Computed values

LAK run on CuAlSnSe4 [#82] finished: cell volume per atom = 26 Å³ per atom